DFT results

clean (110) surface of molybdenum, surface Mo atom (bonded to 10 Mo, and to 2 F and W of the adsorbate; 0.1 Å below the adsorbate-free surface's top heavy atom) beside intact adsorbed WF6, 0.89 nm⁻² coverage | RPBE ΔSCF on r²SCAN+rVV10 geometries (remark: its lab check passed, but had no case like this; partly dissociated, with a bond stretched by over 18%; at best metastable, as a reacted form is lower) | molybdenum 3d5/2 electron binding energy below the Fermi level after calibration against a single experimental peak 227.88 eV | ΔBE(Mo 3d5/2) vs. the substrate peak -0.02 eV